Simulation summary

Task: estimate the PBEsol result for Li5Pt (#189).
Answer: density of states within about 0.2 eV of the Fermi energy 0.289 states/eV per atom, modulus of rigidity (Hill average) 13.61 GPa, polycrystalline Young's modulus (Hill) 35.96 GPa, C11 47.20 GPa, C12 27.18 GPa and C13 19.45 GPa

Q: What does HSE06 give for Y2BiTe (#166)?
A: The density of states within about 0.2 eV of the Fermi energy is 0.354 states/eV per atom and the average Fermi velocity is 7.165 10⁵ m/s.

Task: estimate the r2SCAN result for VTa2W3 (P4/mmm) (on the lattice of TiTa2W3).
Answer: density of states within about 0.2 eV of the Fermi energy 0.824 states/eV per atom, polarization-averaged intraband plasma energy 7.171 eV, ωp (basal plane) 7.442 eV, free-carrier plasma energy in the c direction 6.595 eV, product of resistivity and electron mean free path, averaged over directions 6.681 10⁻¹⁶ Ω m² and (ρλ)_ab 6.162 10⁻¹⁶ Ω m²

Q: What does r2SCAN give for CaIr3B (Pm-3m)?
A: The density of states within about 0.2 eV of the Fermi energy is 0.362 states/eV per atom.

Task: estimate the PBEsol result for PtAuAg2 (#99).
Answer: density of states within about 0.2 eV of the Fermi energy 0.379 states/eV per atom, average Fermi velocity 8.550 10⁵ m/s, modulus of rigidity (Hill average) 42.25 GPa, polycrystalline Young's modulus (Hill) 116.8 GPa, C11 242.1 GPa and C12 111.4 GPa

Q: What does PBEsol give for Mn2CoSn3 (Cmmm)?
A: The density of states within about 0.2 eV of the Fermi energy is 0.704 states/eV per atom, the spin polarization P close to the Fermi level is -51.97 %, the modulus of rigidity (Hill average) is 61.19 GPa, the polycrystalline Young's modulus (Hill) is 157.6 GPa, the largest on-site spin moment is 2.246 μ_B and the Poisson's ratio (Voigt–Reuss–Hill average) is 0.288.

Q: What does r2SCAN give for MoRh (#123)?
A: The density of states within about 0.2 eV of the Fermi energy is 0.490 states/eV per atom, the average Fermi velocity is 7.584 10⁵ m/s, the modulus of rigidity (Hill average) is 154.0 GPa, the polycrystalline Young's modulus (Hill) is 392.6 GPa, the energy relative to the Pmma phase is 6.68 meV/atom and the Poisson's ratio (Voigt–Reuss–Hill average) is 0.275.

Q: What does r2SCAN give for Ti2Sn (P63/mmc) (at 4 GPa) (remark: doubtful: the average over energy may be far from the value at the Fermi level itself, and can even change the other way)?
A: The density of states within about 0.2 eV of the Fermi energy is 0.442 states/eV per atom.

Q: What does r²SCAN+SOC give for Co2FeSn (#123)?
A: The density of states within about 0.2 eV of the Fermi energy is 0.239 states/eV per atom, the largest on-site spin moment is 3.163 μ_B and the maximum absolute site-resolved orbital moment m_orb is 0.050 μ_B.

Q: What does optB88-vdW+SOC give for Ni4N (Pm-3m)?
A: The density of states within about 0.2 eV of the Fermi energy is 1.595 states/eV per atom, the largest on-site spin moment is 0.609 μ_B and the maximum absolute site-resolved orbital moment m_orb is 0.092 μ_B.

Task: estimate the rev-vdW-DF2 result for Ag2As (P4/nmm).
Answer: density of states within about 0.2 eV of the Fermi energy 0.416 states/eV per atom

Task: estimate the optB86b-vdW result for HfV2Mo3 (#65).
Answer: density of states within about 0.2 eV of the Fermi energy 1.025 states/eV per atom